Calculated properties

* F-terminated Si(111) with one F per top-layer Si atom, etch step (*Si)SiF3 + *Si-F → *Si + *Si + SiF4(g) (SiF4 leaving, with a neighbour's F; once the site has reacted with 2 F2), 1.15 nm² cell: r2SCAN+rVV10 (remark: this method missed its lab check on barriers; an adsorbed atom starts beneath the surface) activation barrier 1.02 eV, reverse barrier (from the adsorbed products) 1.32 eV
* a-SiO<sub>2</sub> with 4.1 OH/nm², reaction O-H* + O-Hf(NEt2)3* → (O)2Hf(NEt2)2* + HNEt2 (later ligand exchange; following O-H* + Hf(NEt2)4 → O-Hf(NEt2)3* + HNEt2; the grafted Hf is bonded to one O of the surface), 1.45 nm² cell: r2SCAN+rVV10 (remark: this method missed its lab check on barriers; may be largely strain; one patch of a glass that a learned potential made) activation barrier 0.12 eV, reverse barrier (from the adsorbed products) 0.78 eV, overall barrier (largest rise from any state to a later one, desorption included) 0.59 eV